DFT results

CoPtAl2 (P4/mmm)
functional: r2SCAN
remark: doubtful: the cell and its end members may not have kept one structure
E$_{mix}$ (ref. CoAl and PtAl, both Pm$\bar{3}$m): 10.41 meV per atom